Calculated properties

Ga2InN2Sb [Cm], Sb_In× center, 30-atom cell / PBEsol / average DOS within approximately ±0.4 eV of the Fermi level: 0.179 states/eV per atom
Hf4S2Se3Te3 [P3m1], V_Te× center (site 2 of 3), 36-atom cell / optB88-vdW / average DOS within approximately ±0.4 eV of the Fermi level: 0.303 states/eV per atom
NbZr3Hf2N6 [P3m1], Ta_Zr center (site 3 of 3), 11.1% Ta / PBE / average DOS within approximately ±0.4 eV of the Fermi level: 0.280 states/eV per atom
Ni5PtFeMn [Immm], Cu_Pt center, 1 in 4 / PBEsol / average DOS within approximately ±0.4 eV of the Fermi level: 0.848 states/eV per atom / spin polarisation of the electronic states near the Fermi level: -24.67 % / total magnetic moment per cell: 37.74 μB / largest atomic spin magnetic moment: 3.152 μB